Calculated properties

formula	symmetry	system	functional	result
ScInN₂	#166	(112̄0) facet, 4.9 Å film	PET-OMat-S (machine-learned potential)	surface energy γ 2.04 J/m^2
GaAlP₂	#160	(112̄0) facet, 7.8 Å film	WC	E_vac − E_VBM 5.43 eV